DFT results

MgHgTe2 (space group R3m), (10-14) surface, ending in half a plane of MgHg over 2 Te by r2SCAN+rVV10 → average surface energy 0.39 J m⁻², average tensile surface stress (τ11 + τ22)/2 0.0 N/m
hexagonal La3NiWO6S3 (0001) (space group P6_3/m), Ni termination above 3 O and, on the other side, 3 O termination above La3WS3 by r²SCAN → average surface energy 1.08 J m⁻², average tensile surface stress (τ11 + τ22)/2 -0.1 N/m
monoclinic Hf2TiPd4As4 (001) (space group Pm), a half-occupied layer of As termination above Hf and, on the other side, a half-occupied layer of As termination above Pd, Pd, As and Ti by r²SCAN → average surface energy 1.38 J m⁻², average tensile surface stress (τ11 + τ22)/2 0.7 N/m
hexagonal BaGa2O4 (0001) (space group P6_322), Ga termination above 3 O and, on the other side, BaO termination above Ga by r²SCAN → average surface energy 1.00 J m⁻², E − E_VBM of occupied surface states 0.84 eV, average tensile surface stress (τ11 + τ22)/2 0.4 N/m